Simulation summary

[r2SCAN meta-GGA] Sr3Cu4Ga4 (Immm): energy of formation = -0.31 eV/atom
[r2SCAN meta-GGA] monoclinic silicon pyrophosphate: energy of formation = -2.51 eV/atom
[r2SCAN meta-GGA] Sc7Rh2S2 (Imm2): energy of formation = -1.16 eV/atom
[r2SCAN+U] Br6 Li1 Np1 Rb1 (P-31c): energy of formation = -1.76 eV/atom
[r2SCAN meta-GGA] F8 O5 Y6 (P21/c): energy of formation = -4.26 eV/atom
[r2SCAN+rVV10] C2H11N2O4P (P21/c): energy of formation = -0.85 eV/atom
[r2SCAN meta-GGA] ordered Mg0.6Zn0.4 (Immm): energy of formation = -0.06 eV/atom
[r2SCAN meta-GGA] As2 Co1 Hf3 Ti3 (P-62m): energy of formation = -0.75 eV/atom
[r2SCAN meta-GGA] Ru2Sb3As (Pm): energy of formation = -0.29 eV/atom
[r2SCAN+rVV10] Bi2 Mg1 Se4 (Fd-3m): energy of formation = -0.68 eV/atom
[r2SCAN+rVV10] C10H10N4O (P-1): energy of formation = -0.08 eV/atom
[r2SCAN meta-GGA] pentanickel tetraphosphide (P63mc): energy of formation = -0.50 eV/atom